compound, space group, system, method, remark, result
Nb6MnMg, "Pm-3, No. 200", "ε_[111] = -0.8%, uniaxial", MACE-MPA-0 (machine-learned potential), -, energy relative to the unstrained structure 0.473 meV/atom; uniaxial stress σ (positive in tension) -1.054 GPa
tetradymite-type Sb2SeTe2, -, strained +3.6% in shear between [1-100] and [0001], r2SCAN+D3(BJ), -, energy relative to the unstrained structure 1.905 meV/atom; τ 0.491 GPa
V3NbAl2N2, "P3m1, No. 156", "biaxial ε∥ = +1.5%, (11-20) plane", PET-OMat-S (machine-learned potential), -, energy relative to the unstrained structure 5.427 meV/atom; direction-averaged in-plane stress σip (positive for tension) 4.611 GPa
HfSn2S6, -, "sheet, +4.8% biaxial strain in its plane", DFT (PBEsol), -, energy relative to the unstrained structure 43.25 meV/atom; mean in-plane 2D stress (positive = tensile) 3.403 N/m
montroydite (HgO), Pnma, -1.5% uniaxial strain along [100], r2SCAN+D3(BJ), -, energy relative to the unstrained structure 1.051 meV/atom; uniaxial stress σ (positive in tension) -1.345 GPa
Ir3Fe, Cmcm, +2% biaxial strain in the (001) plane, PET-OMat-S (machine-learned potential), -, energy relative to the unstrained structure 15.04 meV/atom; direction-averaged in-plane stress σip (positive for tension) 8.242 GPa
gamma-TeO2, P212121, "+2% uniaxial strain along [001], other dimensions held", PET-MAD-S 1.6 (machine-learned potential), -, energy relative to the unstrained structure 1.035 meV/atom; uniaxial stress σ (positive in tension) 0.992 GPa
BaSrZrTaO6, "P4/nmm, No. 129", strained +2.25% in shear between [001] and [110], PET-OMat-S (machine-learned potential), -, energy relative to the unstrained structure 1.265 meV/atom; τ 1.256 GPa
Pd5Ni4, Immm, +2% uniaxial strain along [100], MEAM (force field), -, energy relative to the unstrained structure 2.616 meV/atom; uniaxial stress σ (positive in tension) 3.022 GPa
CdZn7O8, P3m1, "+2% biaxial strain in the (11-20) plane, other dimensions held", DFT (PBEsol), doubtful: two programs disagree under PBEsol, energy relative to the unstrained structure 8.714 meV/atom
PtCoO2, R-3m, +3% uniaxial strain along [0001], PET-OMAD-S (machine-learned potential), -, energy relative to the unstrained structure 13.92 meV/atom; uniaxial stress σ (positive in tension) 14.69 GPa
TiWCo9Cu, R3m, -0.75% uniaxial strain along [1-100], PET-OMat-S (machine-learned potential), -, energy relative to the unstrained structure 0.477 meV/atom; uniaxial stress σ (positive in tension) -1.783 GPa
NaTaI6, "C2/m, No. 12", "+2% equibiaxial strain in (010), other strain components zero", PET-MAD-S 1.6+D3(BJ) (machine-learned potential), -, energy relative to the unstrained structure 3.069 meV/atom; direction-averaged in-plane stress σip (positive for tension) 0.606 GPa
In2SnGeGa2Se6, "Amm2, No. 38", "+2.25% equibiaxial strain in (001), other strain components zero", DFT (r2SCAN), doubtful, energy relative to the unstrained structure 10.27 meV/atom
Nb2V3Mo, "R-3m, No. 166", "-3% equibiaxial strain in (0001), other strain components zero", DFT (PBEsol), -, energy relative to the unstrained structure 41.67 meV/atom; direction-averaged in-plane stress σip (positive for tension) -15.55 GPa
Ni5Cu2Au2, "Immm, No. 71", "+2% equibiaxial strain in (001), other strain components zero", PET-OMat-S (machine-learned potential), -, energy relative to the unstrained structure 11.45 meV/atom; direction-averaged in-plane stress σip (positive for tension) 6.929 GPa
ordered GeS0.25Te0.75, "R3m, No. 160", "biaxial ε∥ = -0.5%, (0001) plane", OFR2, -, energy relative to the unstrained structure 0.300 meV/atom; direction-averaged in-plane stress σip (positive for tension) -0.345 GPa
Rb2PbTe2, "Ibam, No. 72", "biaxial ε∥ = +1.5%, (001) plane", PET-OMat-S (machine-learned potential), -, energy relative to the unstrained structure 1.606 meV/atom; direction-averaged in-plane stress σip (positive for tension) 0.343 GPa
PrAgAl3, "I4mm, No. 107", "biaxial ε∥ = +1.5%, (100) plane", PET-OMat-S (machine-learned potential), -, energy relative to the unstrained structure 3.808 meV/atom; direction-averaged in-plane stress σip (positive for tension) 1.917 GPa
TiGeSe, "P4/nmm, No. 129", "ε_[100] = +0.5%, uniaxial", CHGNet 0.3.0 (machine-learned potential), -, energy relative to the unstrained structure 0.100 meV/atom; uniaxial stress σ (positive in tension) 0.409 GPa
HgCdSTe, "R3m, No. 160", "biaxial ε∥ = +2%, (0001) plane", DFT (r2SCAN), -, energy relative to the unstrained structure 5.213 meV/atom; direction-averaged in-plane stress σip (positive for tension) 1.429 GPa
Ni5LiP, "P4/mmm, No. 123", "ε_[110] = +3%, uniaxial", PET-OMat-S (machine-learned potential), -, energy relative to the unstrained structure 4.981 meV/atom; uniaxial stress σ (positive in tension) 4.443 GPa
Hf4MoWPb2, "P4/mmm, No. 123", "+3% equibiaxial strain in (100), other strain components zero", DFT (PBEsol), doubtful, energy relative to the unstrained structure 27.43 meV/atom
orthorhombic BaTiO3, -, strained +3.6% in shear between [001] and [010], DFT (PBEsol), -, energy relative to the unstrained structure 1.337 meV/atom; τ 1.034 GPa